Computed values

| compound | symmetry | system | functional | result |
|---|---|---|---|---|
| orthorhombic MnVZr | Imma | +1.5% uniaxial strain along [010] | PBEsol | average DOS within approximately ±0.2 eV of the Fermi level 0.844 states/eV per atom |
| Sb3Ga2P3As2 | R3m | - | PBEsol | average DOS within approximately ±0.2 eV of the Fermi level 0.240 states/eV per atom |
| trigonal Co2NiSi6 | P-3m1 | at 6 GPa | LDA | average DOS within approximately ±0.2 eV of the Fermi level 0.210 states/eV per atom |
| rhombohedral HNi2 | R-3m | +1% uniaxial strain along [0001], other dimensions held | LDA | average DOS within approximately ±0.2 eV of the Fermi level 1.191 states/eV per atom; mean Fermi velocity ⟨v_F⟩ 2.119 10⁵ m/s; spin polarisation near the Fermi level -43.77 %; largest atomic spin magnetic moment 0.189 Bohr magnetons |
| Co2HfSi2 | I4/mmm | - | PBE | average DOS within approximately ±0.2 eV of the Fermi level 0.526 states/eV per atom |
| trigonal CrMoN2 | P-3m1 | - | PBE | average DOS within approximately ±0.2 eV of the Fermi level 0.684 states/eV per atom; mean Fermi velocity ⟨v_F⟩ 4.359 10⁵ m/s |
| rock-salt zirconium nitride | Fm-3m | - | revPBE | average DOS within approximately ±0.2 eV of the Fermi level 0.328 states/eV per atom; mean Fermi velocity ⟨v_F⟩ 10.28 10⁵ m/s |
| rhombohedral Hf4N5Zr | R-3m | - | PBEsol | average DOS within approximately ±0.2 eV of the Fermi level 0.327 states/eV per atom |
| CoBN2 | P-3m1 | at 8 GPa | r2SCAN+rVV10 | average DOS within approximately ±0.2 eV of the Fermi level 0.302 states/eV per atom |
| orthorhombic BRe3 | Cmcm | - | BLYP | average DOS within approximately ±0.2 eV of the Fermi level 0.554 states/eV per atom |
| trigonal NbS6SnTi | P3m1 | - | LDA | average DOS within approximately ±0.2 eV of the Fermi level 0.304 states/eV per atom |
| α-calcium digermanide | - | +3% biaxial strain in the (0001) plane, other dimensions held | PBE | average DOS within approximately ±0.2 eV of the Fermi level 0.132 states/eV per atom; ΔE vs. the undeformed cell 16.37 meV/atom; mean in-plane stress σ_∥ (positive = tensile) 3.352 GPa |